Calculations on trigonal CsAgTcF6 [P-31c] with r²SCAN yield a V/N of 21 Å³/atom.